Calculated properties

TiNbO4 [Pmn21, No. 31]
functional: GGA-PBEsol
remark: doubtful
density of states within about 0.4 eV of the Fermi level: 0.444 states/eV per atom

6H-silicon carbide [P63mc, No. 186]
functional: HSE06 hybrid DFT
computed band gap: 2.97 eV
observed: band gap = 3.05 eV (6H, approximate)

V3Pb2O9 [Cc]
functional: PBE+U
largest spin moment on one atom: 1.030 μB

Ga4AlAs5 [R3m, No. 160]
functional: r2SCAN+rVV10
hole mass (harmonic mean over directions): 0.115 m_e

Cs4RhCuC4 [P-3m1], +1.5% biaxial strain in the (11-20) plane
functional: GGA-PBEsol
lattice constant a: 5.683 Å
lattice constant c: 10.28 Å
density: 4.365 g/cm³
mean distance to the nearest neighbour: 2.217 Å
shortest distance from C to its first shell of neighbours: 1.287 Å
longest distance from C to its first shell of neighbours: 1.287 Å

GeSb2SeTe3, atomically thin sheet
functional: MACE-MPA-0 (machine-learned potential)
mean in-plane Young's modulus of the sheet: 52.30 N/m

SiSn [P63mc]
functional: DFT-LDA
bulk modulus: 66 GPa

HfNbSn2O8 [P-4m2]
functional: MACE-MPA-0 (machine-learned potential)
volume: 11.8 Å³/atom

Ta3TiP4 [Pm-3m, No. 221]
functional: rSCAN
density of states within about 0.2 eV of the Fermi level: 0.670 states/eV per atom

SrGa2S4 (strontium thiogallate) [Cccm, No. 66]
functional: GGA-PBEsol
density: 3.633 g/cm³
mean distance to the nearest neighbour: 2.405 Å
lattice constant a: 6.019 Å
lattice constant b: 10.35 Å
lattice constant c: 10.43 Å
mean distance from the Sr site to its 8 nearest neighbours: 3.091 Å

LiOsO3 [R-3c], +3% biaxial strain in the (10-10) plane
functional: PET-MAD-S 1.6 (machine-learned potential)
energy relative to the unstrained cell: 14.16 meV/atom
mean in-plane stress, positive in tension: 7.739 GPa

ScTaO4 (scandium tantalate) [P-4m2, No. 115]
functional: SevenNet-0 (machine-learned potential)
remark: without LO-TO splitting
top optical phonon: 668 cm-1